DFT results

* C on N's site with added H near the interface of SiO2 on the polar faces of GaN, in the GaN, 3.9 Å away from interface 1 with SiO2, gallium face (0001): HISS (remark: one site in one model; not checked against measurements) reaction energy ΔE of passivation by atom exchange with H2 molecules, for a Fermi level in the middle of the GaN band gap (ΔE < 0 if exothermic) -0.35 eV
* P_Si + H near the Si2N2O/Si(001) interface, 3.5 angstroms inside the silicon from interface 1: HISS (remark: one site in one model; includes a wider rearrangement of the stack; an unsure charge correction; not checked against measurements) defect passivation energy with chemical potentials set by H2 molecules (Fermi energy at Si midgap, negative if exothermic) -1.04 eV